First-principles data

Crystal	Space group	Method	Result
LiSr2CoN2	P42/mnm	r²SCAN	mean atomic volume 17.7 A^3/atom
GdOI	#59	r²SCAN+rVV10	computed Eg^dir 3.08 eV
hexagonal ScRuSi	-	r²SCAN	density ρ 6.28 g/cm³; decomposition energy ΔEd (compound minus competing phases) -103 meV/atom; cohesive energy 5.97 eV per atom; DOS(EF) 0.21 per eV per atom
Li2CuF4	#13	r²SCAN	mean atomic volume 10.5 A^3/atom
TiIrP	Pnma	r²SCAN	net spin moment 0.00 μB/atom
PdGeTeO6	P312	HSE06	computed bandgap energy 3.43 eV
BaCa2Bi2	#164	DD-r²SCANH with spin-orbit coupling	computed bandgap energy 1.54 eV
Cs14Cu11O13	#5	r²SCAN	computed bandgap energy 0.80 eV